First-principles data

Q: What does r2SCAN meta-GGA give for orthorhombic In4N3Sb (space group Pmm2) (remark: without LO-TO splitting)?
A: The highest phonon wavenumber at q = 0 (without LO–TO splitting) is 551 cm⁻¹.

Q: What does PET-OMat-S (machine-learned potential) give for cubic inverse perovskite Ca3GeO (remark: without LO-TO splitting)?
A: The highest phonon wavenumber at q = 0 (without LO–TO splitting) is 324 cm⁻¹.

Q: What does MACE-MPA-0 (machine-learned potential) give for orthorhombic Sr2ZnO3 (space group Immm) (remark: without LO-TO splitting)?
A: The highest phonon wavenumber at q = 0 (without LO–TO splitting) is 513 cm⁻¹.

Task: estimate the HSE06 hybrid DFT result for orthorhombic ordered Ga0.75Al0.25P0.5Sb0.5 (space group Cmm2) (+3% strain applied along the [001] axis) (remark: without LO-TO splitting).
Answer: highest phonon wavenumber at q = 0 (without LO–TO splitting) 386 cm⁻¹

Q: What does PET-OMat-S (machine-learned potential) give for rhombohedral PdPtBr6 (space group R-3) (using the NiPtBr6 cell parameters) (remark: without LO-TO splitting)?
A: The highest phonon wavenumber at q = 0 (without LO–TO splitting) is 202 cm⁻¹.

Q: What does PET-OMAD-S (machine-learned potential) give for hexagonal Sc3CuRh2Ga3 (space group P-62m) (remark: without LO-TO splitting)?
A: The highest phonon wavenumber at q = 0 (without LO–TO splitting) is 244 cm⁻¹.

Q: What does PET-OMAD-S (machine-learned potential) give for HfZr3C (space group Pm-3m) (remark: without LO-TO splitting)?
A: The highest phonon wavenumber at q = 0 (without LO–TO splitting) is 540 cm⁻¹.

Task: estimate the r2SCAN meta-GGA result for SbGa3N2As2 (space group P3m1) (remark: without LO-TO splitting).
Answer: highest phonon wavenumber at q = 0 (without LO–TO splitting) 670 cm⁻¹

Q: What does r2SCAN meta-GGA give for MgLaAgP2 (space group P3m1) (on the lattice of MgLaAuP2) (remark: without LO-TO splitting)?
A: The highest phonon wavenumber at q = 0 (without LO–TO splitting) is 315 cm⁻¹.

Q: What does r2SCAN meta-GGA give for tetragonal MgGeP2 (space group P-4m2) (-1% strain applied along the [100] axis) (remark: without LO-TO splitting)?
A: The highest phonon wavenumber at q = 0 (without LO–TO splitting) is 395 cm⁻¹.

Q: What does PBEsol+D3(BJ) give for cubic Rb2SCl6 (space group Fm-3m) (+0.5% strain applied along the [111] axis) (remark: without LO-TO splitting)?
A: The highest phonon wavenumber at q = 0 (without LO–TO splitting) is 360 cm⁻¹.

Q: What does GGA-PBEsol give for tetragonal Ga4BAs5 (space group I-4m2) (remark: without LO-TO splitting)?
A: The highest phonon wavenumber at q = 0 (without LO–TO splitting) is 566 cm⁻¹.

Task: estimate the PET-OMAD-S (machine-learned potential) result for tetragonal BeCdGe2P4 (space group I-4) (remark: without LO-TO splitting).
Answer: highest phonon wavenumber at q = 0 (without LO–TO splitting) 540 cm⁻¹

Task: estimate the r2SCAN meta-GGA result for trigonal GaPbO3 (space group P-31m) (remark: without LO-TO splitting).
Answer: highest phonon wavenumber at q = 0 (without LO–TO splitting) 662 cm⁻¹

Task: estimate the GGA-PBEsol result for orthorhombic NiAl (space group Pmmn) (remark: without LO-TO splitting).
Answer: highest phonon wavenumber at q = 0 (without LO–TO splitting) 390 cm⁻¹

Q: What does MACE-MPA-0 (machine-learned potential) give for Ba2SnGe (space group Amm2) (+2.25% biaxial strain in the (001) plane, other dimensions held) (remark: without LO-TO splitting)?
A: The highest phonon wavenumber at q = 0 (without LO–TO splitting) is 134 cm⁻¹.